AgYF4 [P4/mmm] / r²SCAN / conduction-band effective mass 0.57 m_0
N [P-1, No. 2], -0.75% strain applied along the [010] axis / r2SCAN+D3(BJ) / conduction-band effective mass 1.31 m_0
H3CdSI3 [P1, No. 1] / DFT-LDA / conduction-band effective mass 0.25 m_0
C6H12N2S4 [P-1] / rVV10 (remark: doubtful) / conduction-band effective mass 0.61 m_0
MgGeAs2 [I-42d, No. 122], under 2 GPa pressure / WC / conduction-band effective mass 0.07 m_0
YSc2BN4 [Pmmm, No. 47] / r²SCAN / conduction-band effective mass 0.31 m_0
vacancy-ordered double perovskite Rb2SeBr6 [Fm-3m, No. 225] / GGA-PBEsol / conduction-band effective mass 0.33 m_0
Li2ZnGeTe4 [I-42m, No. 121] / GGA-PBEsol / conduction-band effective mass 0.21 m_0
Al4S4BrClI2 [P1, No. 1] / vdW-DF2 (remark: doubtful) / conduction-band effective mass 0.59 m_0
Ga2Al4P3Sb3 [Pmm2, No. 25] / TASK (remark: doubtful) / conduction-band effective mass 0.25 m_0
Ca2HfS4 [Pbam, No. 55], in the Sr2HfS4 lattice / mBEEF / conduction-band effective mass 0.67 m_0
Mo2S2SeTe, ultrathin sheet, in-plane εxx = εyy = +1.6% / r²SCAN / conduction-band effective mass 0.47 m_0
MgHCl [P63/mmc], +1.5% biaxial strain in the (11-20) plane / DFT-LDA / conduction-band effective mass 0.38 m_0
Sn5Ge3O8 [I4mm], on the lattice of Pb5Ge3O8 / mBJ / conduction-band effective mass 0.38 m_0
CdBe7S5Se3 [P3m1, No. 156] / vdW-DF2 / conduction-band effective mass 1.06 m_0
Sc3InN4 [C2/c, No. 15] / rev-vdW-DF2 / conduction-band effective mass 0.41 m_0
BaBF5 [Pmn21, No. 31] / rSCAN / conduction-band effective mass 0.58 m_0
Li3SbO4 [C2/m, No. 12] / HSE / conduction-band effective mass 0.45 m_0
C9H5N [P-1, No. 2], under 2 GPa pressure / rVV10 (remark: doubtful) / conduction-band effective mass 2.73 m_0
NaFeAlH6 [P312, No. 149] / WC / conduction-band effective mass 1.11 m_0
alpha-V2O5 [Pmmn, No. 59] / r²SCAN / conduction-band effective mass 2.75 m_0
Rb3ClBr2 [P-3m1, No. 164] / DFT-LDA / conduction-band effective mass 0.36 m_0
Ba2AgSbO6 [I4/m, No. 87], -1.2% strain applied along the [001] axis / HSE / conduction-band effective mass 2.97 m_0
Mo3Se2S2Te2 [Cm, No. 8] / r2SCAN+SOC (remark: doubtful) / conduction-band effective mass 0.70 m_0
Hf2CN4 [P-3m1, No. 164], (0001) biaxial strain, ε = +1% / GGA-PBEsol / conduction-band effective mass 1.06 m_0
Nb2Rh2InSb [I-42d] / DFT-LDA (remark: doubtful: the gap is so narrow that the bands may be inverted) / conduction-band effective mass 0.18 m_0
C7H5Br2NO2 [P-1, No. 2] / rVV10 (remark: doubtful) / conduction-band effective mass 5.50 m_0
HgCoC4N4Se4 [I-4, No. 82], (001) biaxial strain, ε = -0.8% / HISS / conduction-band effective mass 4.28 m_0
Cs2AgAuS2 [P-6m2, No. 187] / HSE12 / conduction-band effective mass 0.08 m_0
C38H40Cl6N6O2S2 [P-1, No. 2], under 2 GPa pressure / r2SCAN+D3(BJ) (remark: doubtful: the cell isn't fully relaxed) / conduction-band effective mass 0.89 m_0
BaSrTl4Te4 [P2/m, No. 10] / r2SCAN+rVV10 / conduction-band effective mass 0.41 m_0
NaSrHgBi [F-43m, No. 216], (001) biaxial strain, ε = -3% / r²SCAN / conduction-band effective mass 0.22 m_0